Calculated properties

* GaIn2Ru2 (P4/mbm): r2SCAN unscreened plasma energy of free electrons 3.90 eV, least unscreened plasma energy over polarisations 2.19 eV, lowest plasmon 13.51 eV, sunlight absorbed by an opaque piece 50 %, daylight through a 10 nm film 32 %, width of hyperbolic range 0.33 eV